Simulation summary

Within HSE, CsY2TlS4 (P-6m2) is found to have a density ρ of 4.839 g cm⁻³, an average distance from each atom to its closest neighbor of 2.912 Å, an a-axis length of 4.051 Å, a c of 15.53 Å and an average distance from the S site to its 3 nearest neighbors of 2.762 Å.

ScHf2N (Cmmm) was studied in r²SCAN, where its density ρ equals 9.735 g cm⁻³, its average distance from each atom to its closest neighbor equals 2.228 Å, its a-axis length equals 4.781 Å, its cell length b equals 9.296 Å, its c equals 3.193 Å and its average distance from the Hf site to its 2 nearest neighbors equals 2.174 Å.

LiHfIrSn (F-43m) was studied in r²SCAN, where its density ρ equals 12.48 g cm⁻³, its average distance from each atom to its closest neighbor equals 2.779 Å, its a-axis length equals 6.417 Å and its average distance from the Sn site to its 8 nearest neighbors equals 2.779 Å.

Within r²SCAN, ordered Cs0.5Na0.5SnCl3 (R3) is found to have a density ρ of 3.023 g cm⁻³, an average distance from each atom to its closest neighbor of 2.696 Å, an a-axis length of 7.820 Å and an average distance from the Cs site to its 6 nearest neighbors of 3.514 Å.

Within r²SCAN+rVV10, tin diiodide (P3m1) is found to have a density ρ of 5.071 g cm⁻³, an average distance from each atom to its closest neighbor of 3.184 Å, an a-axis length of 4.473 Å, a c of 21.12 Å and an average distance from the Sn site to its 6 nearest neighbors of 3.184 Å. In experiments on SnI2 (C2/m), the density is 5.28 g/cm³ (298 K).

Within r²SCAN, Cu3Au-type CrPt3 (+1.5% biaxial strain parallel to (001)) is found to have a density ρ of 17.67 g cm⁻³, an average distance from each atom to its closest neighbor of 2.752 Å, a smallest first-neighbour distance of chromium of 2.752 Å, a first-shell Cr bond distance (max.) of 2.796 Å and a (001) out-of-plane strain of -1.720 %.

Within HSE, sodium biselenate (I-4) is found to have a density ρ of 3.310 g cm⁻³, an average distance from each atom to its closest neighbor of 1.732 Å, an a-axis length of 4.872 Å, a c of 7.058 Å and an average distance from the H site to its 4 nearest neighbors of 1.631 Å.

Within r²SCAN, LuYO3 (P2/m) is found to have a density ρ of 7.902 g cm⁻³, an average distance from each atom to its closest neighbor of 2.229 Å, an a-axis length of 5.802 Å, a cell length b of 3.614 Å, a c of 6.251 Å and a β (conventional cell) of 90.11 °.

InCu5Sn2 (Amm2) was studied in GGA-PBEsol, where its density ρ equals 8.785 g cm⁻³, its average distance from each atom to its closest neighbor equals 2.613 Å, its a-axis length equals 4.250 Å, its cell length b equals 6.179 Å, its c equals 9.644 Å and its average distance from the In site to its 12 nearest neighbors equals 2.842 Å.

Within r²SCAN, Pd5Cu (P-62m) is found to have a density ρ of 11.38 g cm⁻³, an average distance from each atom to its closest neighbor of 2.706 Å, an a-axis length of 4.719 Å, a c of 4.508 Å and an average distance from the Cu site to its 12 nearest neighbors of 2.730 Å.

TiRu2AgAl2 (Cmmm) was studied in r²SCAN, where its density ρ equals 7.946 g cm⁻³, its average distance from each atom to its closest neighbor equals 2.591 Å, its a-axis length equals 4.371 Å, its cell length b equals 12.57 Å, its c equals 3.133 Å and its average distance from the Ag site to its 8 nearest neighbors equals 2.694 Å.

Within GGA-PBEsol, BaSm2O3 (P-3m1) is found to have a density ρ of 8.097 g cm⁻³, an average distance from each atom to its closest neighbor of 2.486 Å, an a-axis length of 3.572 Å, a c of 9.022 Å and an average distance from the Sm site to its 6 nearest neighbors of 2.462 Å.

Pd3InC (Pm-3m) was studied in r²SCAN, where its density ρ equals 10.19 g cm⁻³, its average distance from each atom to its closest neighbor equals 2.260 Å, its a-axis length equals 4.173 Å and its average distance from the Pd site to its 2 nearest neighbors equals 2.087 Å.

GeSbAs2 (Cm) was studied in GGA-PBEsol, where its density ρ equals 6.346 g cm⁻³, its average distance from each atom to its closest neighbor equals 2.568 Å, its a-axis length equals 7.408 Å, its cell length b equals 3.859 Å, its c equals 6.729 Å and its β (conventional cell) equals 110.5 °.

Within r²SCAN, Li3HfZr2Se6 (P-31m) is found to have a density ρ of 5.887 g cm⁻³, an average distance from each atom to its closest neighbor of 2.713 Å, an a-axis length of 6.474 Å, a c of 6.649 Å, an average distance between Zr and its 6 nearest neighbours of 2.731 Å and an average distance between Hf and its 6 nearest neighbours of 2.702 Å.

Within r²SCAN, NbPt3 (Pm-3m) is found to have a density ρ of 17.95 g cm⁻³, an average distance from each atom to its closest neighbor of 2.810 Å, an a-axis length of 3.974 Å and an average distance from the Pt site to its 12 nearest neighbors of 2.810 Å.

NbVIr2O8 (Immm) was studied in r²SCAN, where its density ρ equals 8.414 g cm⁻³, its average distance from each atom to its closest neighbor equals 1.973 Å, its a-axis length equals 6.181 Å, its cell length b equals 6.449 Å, its c equals 6.498 Å and its average distance from the Nb site to its 6 nearest neighbors equals 1.989 Å.

Within r²SCAN+D3(BJ), SnTiSe2Te2 (P3m1) is found to have a density ρ of 5.907 g cm⁻³, an average distance from each atom to its closest neighbor of 2.711 Å, an a-axis length of 3.819 Å, a c of 12.90 Å and an average distance from the Sn site to its 6 nearest neighbors of 2.799 Å.

Within r²SCAN, Hf4ON (Cmmm) is found to have a density ρ of 13.40 g cm⁻³, an average distance from each atom to its closest neighbor of 2.196 Å, an a-axis length of 7.529 Å, a cell length b of 7.540 Å, a c of 3.248 Å and an average distance from the O site to its 6 nearest neighbors of 2.261 Å.

ordered Hf0.75Zr0.25Se2 (P2/m) was studied in r²SCAN, where its density ρ equals 6.859 g cm⁻³, its average distance from each atom to its closest neighbor equals 2.637 Å, its a-axis length equals 6.605 Å, its cell length b equals 3.826 Å, its c equals 12.05 Å and its β (conventional cell) equals 90.02 °.

Within r²SCAN, BaSrHgSb2 (Cmc21) is found to have a density ρ of 6.250 g cm⁻³, an average distance from each atom to its closest neighbor of 3.113 Å, an a-axis length of 4.838 Å, a cell length b of 18.65 Å, a c of 7.878 Å and an average distance from the Sb site to its first coordination shell of 3.248 Å.

Within r²SCAN, BaRuN (P4_2/mmc) is found to have a density ρ of 6.694 g cm⁻³, an average distance from each atom to its closest neighbor of 2.222 Å, an a-axis length of 3.762 Å, a c of 8.849 Å and an average distance from the Ru site to its 2 nearest neighbors of 1.881 Å.

Within GGA-PBEsol, Sr2AgCuS4 (C2/m) is found to have a density ρ of 4.258 g cm⁻³, an average distance from each atom to its closest neighbor of 2.445 Å, an a-axis length of 8.069 Å, a cell length b of 10.97 Å, a c of 4.183 Å and a β (conventional cell) of 90.74 °.

Within r²SCAN, SrFe2PAs (I4mm) is found to have a density ρ of 5.907 g cm⁻³, an average distance from each atom to its closest neighbor of 2.409 Å, an a-axis length of 3.846 Å, a c of 11.60 Å and an average distance from the Fe site to its 4 nearest neighbors of 2.234 Å.

Within r²SCAN, AgScSe2 (R-3m) is found to have a density ρ of 5.859 g cm⁻³, an average distance from each atom to its closest neighbor of 2.767 Å, an a-axis length of 3.930 Å, a c of 19.75 Å and an average distance from the Sc site to its 6 nearest neighbors of 2.729 Å. Measurements on AgScSe2 (orthorhombic, AgErSe2 type, P212121) find a density of 5.33 g/cm³ (X-ray density).

ScCu2AlO4 (P-3m1) was studied in r²SCAN, where its density ρ equals 4.828 g cm⁻³, its average distance from each atom to its closest neighbor equals 1.883 Å, its a-axis length equals 3.029 Å, its c equals 11.39 Å and its average distance from the Al site to its 6 nearest neighbors equals 1.973 Å.

Within r²SCAN, AlGa (Cm) is found to have a density ρ of 3.631 g cm⁻³, a cell length b of 7.085 Å, a β (conventional cell) of 122.7 °, an average distance between Ga and its 6 nearest neighbours of 2.628 Å and an average distance between Al and its 6 nearest neighbours of 2.641 Å.

Sn4CO (P2/m) was studied in GGA-PBEsol, where its density ρ equals 7.255 g cm⁻³, its average distance from each atom to its closest neighbor equals 2.381 Å, its a-axis length equals 5.648 Å, its cell length b equals 3.337 Å, its c equals 6.119 Å and its β (conventional cell) equals 93.75 °.

Within r²SCAN, Ti3Nb3Al2C4 (P-3m1) is found to have a density ρ of 5.545 g cm⁻³, an average distance from each atom to its closest neighbor of 2.267 Å, an a-axis length of 3.096 Å, a c of 18.92 Å and an average distance from the Nb site to its first coordination shell of 2.199 Å.

Within GGA-PBEsol, CsNaCdTe2 (I-4m2) is found to have a density ρ of 4.972 g cm⁻³, an average distance from each atom to its closest neighbor of 3.153 Å, an a-axis length of 4.758 Å, a c of 15.45 Å and an average distance from the Te site to its 4 nearest neighbors of 2.947 Å.

Within r²SCAN, In5GaAs4Sb2 (C222) is found to have a density ρ of 5.550 g cm⁻³, an average distance from each atom to its closest neighbor of 2.620 Å, an a-axis length of 6.185 Å, a cell length b of 18.55 Å, a c of 6.190 Å and an average distance between As and its 4 nearest neighbours of 2.628 Å.

Within r²SCAN, RbNa4CuO2Se (P4/mmm) is found to have a density ρ of 2.980 g cm⁻³, an average distance from each atom to its closest neighbor of 2.312 Å, an a-axis length of 4.686 Å, a c of 8.931 Å and an average distance from the Rb site to its 2 nearest neighbors of 2.686 Å.